First-principles data

According to PBEsol on HSE06 geometries, the B_N–B_N complex in h-boron nitride [#194] (at the measured lattice, charge -1, spin 1/2, about Cs symmetry, nucleus: B with 2 N at 1.47 to 1.51 Å and 1 B at 1.69 Å, 1.69 Å from the atom with the most spin, mean of 2 alike) has a ¹¹B Fermi contact term A_iso of 24.2 MHz, a ¹¹B anisotropic hyperfine constant b (A∥ = a + 2b) of 7.53 MHz, a nuclear quadrupole coupling constant of ¹¹B of 2.99 MHz and a ∫(ρ↑ − ρ↓) dV over the atom's Voronoi cell of 0.117 electrons.